Simulation summary

Calculations on TaNb2N3 [No. 8] with r2SCAN yield a density of states within about 0.4 eV of the Fermi energy of 0.080 states/eV per atom.
With PBEsol, we obtain for Hf2ZrCBN [Pc] (2 + 2 superlattice) a density of states within about 0.4 eV of the Fermi energy of 0.208 states/eV per atom.